formula & system & method & remark & result \\
\hline
Ti in place of one Ru atom in the top plane of the Ru(10-10) surface & - & RPBE on rescaled rev-vdW-DF2 geometries & the same calculation in rev-vdW-DF2 missed its lab check on pure metals & substitution energy E_sub (Ti on the Ru site, elemental solid reference states) -1.54 eV; segregation energy E_seg with respect to the same type of site at a depth of 4.6 Å (negative if this site is favoured) -0.49 eV \\
La-doped monoclinic Hf0.5Zr0.5O2 (P21/c) with La on 6.25% of cation sites and charge-compensating vacancies on 1.56% of O sites & epitaxially strained to the (111) plane of the polar phase at +3% biaxial strain, in its own lowest-energy orientation, single Hf15Zr15La2O63 SQS & DFT-LDA & not checked against measurements & mean static k value at fixed strain 20.4; out-of-plane static permittivity at fixed strain, long axis about 55° and twofold axis about 55° from the film normal, with the normal inside the obtuse monoclinic angle 20.3; average high-frequency dielectric constant ε∞ 5.25; ε_min^S (static, smallest principal value) 17.2; ε2^S (static, ε1^S ≤ ε2^S ≤ ε3^S, principal values) 21.0; largest principal low-frequency dielectric constant, clamped (fixed strain) 23.1 \\